Within PET-OMAD-S (machine-learned potential), LaAlSeS (Pm, monoclinic) (+1.6% biaxial strain in the (001) plane) (remark: without LO-TO splitting) is found to have an ω_max(Γ) of 289 cm-1. Cs₃AuCl₂ (I4/mmm, tetragonal) was studied in PBEsol, where its elastic Debye temperature θD equals 111.4 K. Within PBEsol, Ag₃BiS₄ (C2/m, monoclinic) (remark: without LO-TO splitting) is found to have an ω_max(Γ) of 275 cm-1. Within BLYP+D3, Sr₂LuBiO₆ (Fm3̄m, cubic) is found to have a cell volume per atom of 15.9 Å³ per atom. Pd₂AuIn₄ (C2/m, monoclinic) (+3% shear strain between [010] and [001]) was studied in r²SCAN (remark: doubtful: the k-mesh, or the interpolation on it, may be too coarse), where its lowest zone-center optical phonon frequency (negative if imaginary) equals 62.14 cm-1. Within PET-MAD-S 1.6 (machine-learned potential), TaNbCuAl₃ (R3m, rhombohedral) (-2% uniaxial strain along [1-100]) (remark: without LO-TO splitting) is found to have an ω_max(Γ) of 563 cm-1. In₂Ga₂AsSbP₂ (Pm, monoclinic) was studied in r²SCAN (remark: without LO-TO splitting), where its ω_max(Γ) equals 354 cm-1. PO2 (Im-3) was studied in rVV10 (remark: without LO-TO splitting), where its ω_max(Γ) equals 1375 cm-1. Er₂SbO₂ (I4/mmm, tetragonal) was studied in LDA+U, where its electronic DOS in a window of about ±0.2 eV centered on the Fermi energy equals 1.899 states/eV per atom, its spin polarisation in the vicinity of the Fermi level equals -90.77 % and its largest single-site spin moment (m_max) equals 2.691 Bohr magnetons. Within PBEsol, Ba₂CuAl₂ (R3̄m, rhombohedral) is found to have a theoretical E_gap of 0.00 eV. lonsdaleite silicon (+1.5% biaxial strain in the (10-10) plane) was studied in PBEsol, where its E(ε) − E(0) equals 5.767 meV per atom and its avg. in-plane stress (+ = tension) equals 3.068 GPa. Zn₂Cd₂STe₃ (C2, monoclinic) was studied in Stillinger-Weber (force field), where its lowest zone-center optical phonon frequency (negative if imaginary) equals 81.93 cm-1.